Computed values

Q: What does PBEsol on rescaled r2SCAN geometries give for O trapped at a vacancy of Zr in hexagonal ZrB₂ in P6/mmm, No. 191 (O next to 2 B) (remark: not checked against measurements)?
A: The binding energy of interstitial oxygen to the vacancy excluding ZPE (positive for attraction) is 1.91 eV and the trapping energy of interstitial oxygen at the vacancy (positive if trapping is favourable, including r2SCAN zero-point energy) is 1.94 eV.

Task: estimate the r2SCAN+rVV10 on rescaled r2SCAN geometries result for O trapped at a vacancy of V in V2N in P-31m (O next to 5 V and 2 N) (remark: not checked against measurements).
Answer: binding energy of interstitial oxygen to the vacancy excluding ZPE (positive for attraction) 1.06 eV and trapping energy of interstitial oxygen at the vacancy (positive if trapping is favourable, including r2SCAN zero-point energy) 1.06 eV